Calculations on Na2SnGeBr6 in R3 with HSE06 (remark: doubtful: the cell's symmetry or starting geometry may have kept it from a lower structure) yield a theoretical lowest direct band-gap energy E_dir of 2.321 eV.

With LDA, we obtain for ZrPtGe in F-43m (-3% biaxial strain in the (001) plane) a theoretical lowest direct band-gap energy E_dir of 1.635 eV.

Calculations on NaBiSe2 in #166 with DD-r2SCANH+SOC yield a theoretical lowest direct band-gap energy E_dir of 1.391 eV.

With PBE0, we obtain for LiCaCoH6 in #216 (biaxial ε∥ = -1%, (110) plane) a theoretical lowest direct band-gap energy E_dir of 5.258 eV.